trigonal MoCrC₂ in P-3m1, neutral vacancy on the C sublattice (VC) (site 1 of 2), periodic cell with 32 atoms
functional: r2SCAN+rVV10
density of states within about 0.4 eV of the Fermi level: 0.505 states/eV per atom